{"compound": "MgCN₂", "space_group": "P6₃/mmc", "system": "N-site P (P_N), Δμ at the growth limit of lowest defect ΔHf", "method": "r2SCAN with HSE06 band edges", "remark": "further charges may be stable", "defect formation energy with EF halfway between the VBM and CBM [eV]": 4.37}
{"compound": "C₂₈H₂₀Br₂HgN₈O₂", "space_group": "P1̄", "system": "H-site vacancy (V_H), 2i site, fractional coordinates 0.21, 0.16, 0.21, in equilibrium with the competing phases the host would decompose into", "method": "r2SCAN+rVV10 with HSE06 band edges", "defect formation energy with EF halfway between the VBM and CBM [eV]": 2.13}
{"compound": "CuBiOSe", "space_group": "P4/nmm", "system": "Bi-site vacancy (V_Bi), Δμ at the growth limit of lowest defect ΔHf", "method": "r2SCAN with HSE06 band edges", "defect formation energy with EF halfway between the VBM and CBM [eV]": 0.06}
{"compound": "In₂Te₅(I)", "space_group": "Cc", "system": "Te-site vacancy (V_Te), under growth conditions most conducive to the defect, on the 4a site at (0.49, 0.27, 0.74)", "method": "r2SCAN+rVV10 with HSE06 band edges", "remark": "further charges may be stable", "defect formation energy with EF halfway between the VBM and CBM [eV]": 0.90}
{"compound": "SrBa₅O₆", "space_group": "C2/m", "system": "O interstitial (Oᵢ), Δμ at the growth limit of lowest defect ΔHf", "method": "r2SCAN with HSE06 band edges", "remark": "further charges may be stable", "defect formation energy with EF halfway between the VBM and CBM [eV]": 0.75}
{"compound": "CdCu₂SiS₄", "space_group": "Pmn2₁", "system": "Cu-site Ni (Ni_Cu), Δμ at the growth limit of lowest defect ΔHf", "method": "r2SCAN with HSE06 band edges", "defect formation energy with EF halfway between the VBM and CBM [eV]": 0.56}
{"compound": "HfS₂", "space_group": "Fd3̄m", "system": "S-site Cl (Cl_S), Δμ at the growth limit of lowest defect ΔHf", "method": "r2SCAN with HSE06 band edges", "remark": "Its formation energy is below zero at every Fermi level, so either the crystal takes up this defect in bulk, or a competing phase that would limit it isn't listed", "defect formation energy with EF halfway between the VBM and CBM [eV]": -0.88}
{"compound": "Cu₂CaO₄", "space_group": "I4₁/a", "system": "O-site vacancy (V_O), chemical potentials set by the host's decomposition products", "method": "r2SCAN with HSE06 band edges", "remark": "further charges may be stable", "defect formation energy with EF halfway between the VBM and CBM [eV]": 0.70}